When an As vacancy near the interface of Al2O3 on cation-terminated In0.5Ga0.5As(001) (4.9 Å into the In0.5Ga0.5As from interface 1, the upper cation-terminated (001) face of In0.5Ga0.5As against Al2O3) is calculated with HSE06 hybrid DFT (remark: one site in one model; one charge is only metastable; the defect moves or rebonds away from this site; this method missed its lab check), the transition level above valence band of In0.5Ga0.5As (-1/-3) is 1.14 eV.

We ran HSE06 hybrid DFT on V_As near the interface of coherently strained In₀.₅Al₀.₅As on In₀.₅Ga₀.₅As(001) (8.1 Å from interface 2 on the In₀.₅Al₀.₅As side, at a site with 2 Al and 2 In nearest neighbours) (remark: one site in one model; one charge is only metastable; the defect moves or rebonds away from this site; includes a wider rearrangement of the stack; not converged with the cell's size; this method missed its lab check) and found that its transition level above valence band of In0.5Ga0.5As (-2/-3) is 1.10 eV, its transition level below conduction band of In0.5Ga0.5As (-2/-3) is -0.59 eV, its transition level above valence band of In0.5Al0.5As (-2/-3) is 1.33 eV and its transition level below conduction band of In0.5Al0.5As (-2/-3) is 0.01 eV.

We ran TASK on interstitial H near the interface of pseudomorphic In0.5Ga0.5As on InP(001) (8.9 Å into the In0.5Ga0.5As from interface 1, bonded to 1 As at charge +1, bonded to 1 Ga at charge -1) (remark: one site in one model; one charge is only metastable; the same calculation in HSE06 missed its lab check) and found that its transition level above valence band of In0.5Ga0.5As (+1/0) is 1.06 eV.